Simulation summary

crystal, space group, case, method, calculated band gap [eV]
KLi2LuSb2(11-20) surface, P-3m1, film thickness 11.5 Å, HSEsol, 1.24